{"compound": "diffusion of the interstitial C along the Σ5 (310)[001] symmetric tilt grain boundary in fluorite CoSi2", "method": "r2SCAN", "remark": "not checked against measurements; the defect's lowest form includes an antisite, and might come apart; some host atoms leave their sites in the lowest form", "defect segregation energy with respect to bulk CoSi2 (negative = bound) [eV]": -1.33}